Simulation summary

| compound | case | method | remark | participation of the named motion in the band [%] |
|---|---|---|---|---|
| α-cristobalite SiO2(101) with 4.9 single silanols per nm² | band of the rock of CH3 bonded to C (the highest in wavenumber of 5 such; 2 modes per cell) at the reacting site after the step O-SiMe3* + [AlMe2(OiPr)]2 → O-Al2Me3(OiPr)2* + SiMe4 (earlier: SiMe3(NMe2) binds at O-H and loses NMe2 as HNMe2), 1.6 nm² cell | r2SCAN+rVV10 | the product may have lower forms | 69 |
| Mo(110) (clean) | band of the wag of H bonded to Mo and Si (one mode per cell) at the reacting site before the step SiH2* → SiH* + H* (earlier: SiH4 dissociates at its bond to H, then the fragment gives H to the face), 1.1 nm² cell | r2SCAN+rVV10 | - | 75 |